Computed values

At the r2SCAN+rVV10 with HSE06 band edges level, tetragonal silver gallium sulfide (101) deposited on cubic cadmium sulfide (100) shows a VBO (film relative to the substrate) of 0.208 eV and a CBO (film relative to the substrate) of 0.369 eV. According to r2SCAN+rVV10 with HSE06 band edges, cubic copper tantalum selenide (110) deposited on antifluorite potassium telluride (110) has a VBO (film relative to the substrate) of -0.0632 eV and a CBO (film relative to the substrate) of -0.450 eV. According to r2SCAN+rVV10 with HSE06 band edges, tetragonal SrAu2O4(110) deposited on hexagonal boron nitride (0001) has a VBO (film relative to the substrate) of 0.0954 eV and a CBO (film relative to the substrate) of -2.29 eV. According to r2SCAN+rVV10 with HSE06 band edges, cubic SiC2N4(110) deposited on trigonal silicon nitride (10-10) has a VBO (film relative to the substrate) of 0.729 eV and a CBO (film relative to the substrate) of 0.149 eV. At the r2SCAN+rVV10 with HSE06 band edges level, hexagonal tungsten disulfide (0001) deposited on rhombohedral boron subarsenide (01-12) shows a VBO (film relative to the substrate) of 1.80 eV and a CBO (film relative to the substrate) of -0.0857 eV. At the r2SCAN+rVV10 with HSE06 band edges level, monoclinic strontium germanate (10-1) deposited on orthorhombic germanium selenide (100) shows a VBO (film relative to the substrate) of -3.62 eV and a CBO (film relative to the substrate) of 0.320 eV. At the r2SCAN+rVV10 with HSE06 band edges level, P63/mmc InGaO3(0001) on Fm-3m CaS(100) shows a VBO (film relative to the substrate) of -1.98 eV and a CBO (film relative to the substrate) of -2.08 eV. According to r2SCAN+rVV10 with HSE06 band edges, trigonal hafnium disulfide (0001) deposited on chalcopyrite silver aluminum telluride (101) has a VBO (film relative to the substrate) of -1.22 eV and a CBO (film relative to the substrate) of -1.34 eV. At the r2SCAN+rVV10 with HSE06 band edges level, R-3m GaGeTe(0001) on P4mm BaTiO3(100) shows a VBO (film relative to the substrate) of 2.71 eV and a CBO (film relative to the substrate) of 0.234 eV. At the r2SCAN+rVV10 with HSE06 band edges level, Pbam PbZrO3(001) on P-4m2 AlInP2(100) [zincblende (110)] shows a VBO (film relative to the substrate) of -2.21 eV and a CBO (film relative to the substrate) of -0.862 eV. At the r2SCAN+rVV10 with HSE06 band edges level, R-3m KNdS2(10-14) on P42/mnm SnO2(101), fit 2 (remark: 4f levels left out) shows a VBO (film relative to the substrate) of 1.54 eV and a CBO (film relative to the substrate) of 1.76 eV. At the r2SCAN+rVV10 with HSE06 band edges level, tetragonal silver indium sulfide (110) deposited on cubic rubidium selenide (110) shows a VBO (film relative to the substrate) of 0.0598 eV and a CBO (film relative to the substrate) of -1.12 eV.